Calculated properties

Crystal; Space group; System; Theory; Result
MnAuZn2; No. 225; -; r²SCAN; enthalpy of formation -0.2 eV atom⁻¹
Sr3Ir4Zn4; No. 217; -; r²SCAN; "stiffness coefficient c11 147 GPa; stiffness coefficient c12 66.3 GPa; stiffness coefficient c44 49.9 GPa"
BaZnMnTe3; No. 63; -; r2SCAN+rVV10; "conduction-band density-of-states effective mass 0.59 mₑ; N_C (300 K) 1.1e+19 cm⁻³; CB1–CB2 separation within the CBM spin channel 0.21 eV; effective mass of a hole (m*_h) 0.86 mₑ; m_h* (DOS) 1.7 mₑ; effective DOS N_v (T = 300 K) 5.6e+19 cm⁻³"
Pt2NiSn; No. 123; -; r²SCAN; (ρλ)_max (worst transport axis) 72.1 ×10⁻¹⁶ Ω m²
K4IO5; No. 79; -; r²SCAN; spacing between the uppermost valence band and the next one of like spin 0.75 eV
NH4NaPO3F·H2O; No. 7; -; HSE; "computed lowest direct bandgap 6.91 eV; bandgap calculated with spin–orbit coupling (SOC) 6.91 eV"
Ti5ZnIn4; P4/mmm; -; r²SCAN; "(ρλ)_max (worst transport axis) 87.3 ×10⁻¹⁶ Ω m²; current spin polarization 0.0 %"
C9H12CuN2O7; No. 2; -; r2SCAN+rVV10; "shortest H–O bond length 0.98 Å; shortest N–H bond length 1.02 Å; shortest H–C bond length 1.08 Å; shortest C–O bond length 1.25 Å; shortest N–C bond length 1.31 Å; shortest Cu–O bond length 1.92 Å"
AgZn2WO6; No. 14; -; r²SCAN; "hole effective mass along b 1.8 mₑ; hole effective mass m_h* at 5° from [100] 7.0 mₑ; valence-band hole effective mass at an angle of 5° to the reciprocal axis c* 15 mₑ"
La3IrPd2Sn3; P-62m; -; r²SCAN; "magnitude of the Pd quadrupole coupling constant 321 MHz; highest-frequency Pd NQR line 96.2 MHz; electric field gradient V_zz at Sn 8.88 ×10²¹ V/m²; asymmetry parameter η of the Sn EFG tensor 0.59"
TaWFe4; No. 216; -; r²SCAN; "electric field gradient V_zz at Ta 0.00 ×10²¹ V/m²; electric field gradient V_zz at W 0.00 ×10²¹ V/m²; electric field gradient V_zz at Fe -3.48 ×10²¹ V/m²; asymmetry parameter η of the Fe EFG tensor 0.00"
Ca2LaAu2; P4/mbm; -; r²SCAN; "La 5d electron count per atom (filled states) 2.7; occupied La 5d band center relative to the Fermi level -1.61 eV; La 4f electron count per atom (filled states) 0.1; occupied La 4f band center relative to the Fermi level -2.30 eV; Au 5d electron count per atom (filled states) 9.7; occupied Au 5d band center relative to the Fermi level -4.81 eV"
AuSb2Xe2F12; P-1; -; r2SCAN+rVV10; magnetization M 0.0 μB per atom
LaYGa4; P6/mmm; -; r²SCAN; "stiffness coefficient c11 180 GPa; stiffness coefficient c12 47.9 GPa; stiffness coefficient c13 33.4 GPa; stiffness coefficient c33 123 GPa; stiffness coefficient c44 57.8 GPa"
Fe5Rh4Ir; No. 123; Ir-193 Mossbauer data; r²SCAN; isomer shift (IS) at the Ir site relative to Ir metal -0.06 mm/s
Sr3Mg2Zn2; No. 57; -; r²SCAN; "average atomic basin volume of strontium from Bader analysis 24.9 Å3; average atomic basin volume of magnesium from Bader analysis 22.3 Å3; average atomic basin volume of zinc from Bader analysis 50.5 Å3"
La2YCoIn; P4/mmm; -; r²SCAN; "λ_dip (reflectance) 560 nm; dip reflectance 47 %"
ScTi2VO6; No. 1; -; HSE; computed energy gap 1.7 eV
Mg5RhPd6; No. 71; -; r²SCAN; "absorption cross section per unit volume of a small sphere in water from 400 to 700 nm 19 μm²/μm³; absorption cross section per unit volume of a small sphere in water from 700 to 1350 nm 4.0 μm²/μm³"
Sr5Sb3; No. 193; -; r2SCAN+rVV10; "saturation magnetisation μ_0M_s 0.039 T; P(E_F) 13 %"
Sr3Cu2Sn4; No. 12; -; r²SCAN; "stiffness coefficient c44 28.7 GPa; stiffness coefficient c55 30.9 GPa; stiffness coefficient c66 25.4 GPa; stiffness coefficient c15 -9.7 GPa; stiffness coefficient c25 -10.4 GPa; stiffness coefficient c35 -12.7 GPa"
B33 HfNi; -; -; r²SCAN; "avg. Bader charge (Hf) 1.49 e; avg. Bader charge (Ni) -1.49 e"
LaPdAu4; No. 187; -; r²SCAN; "avg. Bader charge (La) 1.76 e; avg. Bader charge (Pd) -0.29 e; avg. Bader charge (Au) -0.37 e"
GaSeCl; No. 31; -; r2SCAN+rVV10; "hole effective mass along b 0.97 mₑ; hole effective mass along the a axis 1.7 mₑ; hole effective mass along [001] 3.1 mₑ"